## TaHf2S2Se4 (No. 156), -0.8% uniaxial strain along [0001]
HSE results
calculated band gap: 0.00 eV

## BiLaMg2O6 (No. 146)
MACE-MPA-0 (machine-learned potential) results
remark: without LO-TO splitting
top optical phonon: 567 cm⁻¹